Calculated properties

monoclinic PtLaGe3 [P2/m]
functional: HSE06
calculated band gap: 0.00 eV